Simulation summary

* PbSnCSi [Pm], superlattice period 4 + 4: r²SCAN mean distance from Sn to its 4 nearest neighbours 2.420 Å, mean distance from Pb to its 4 nearest neighbours 2.497 Å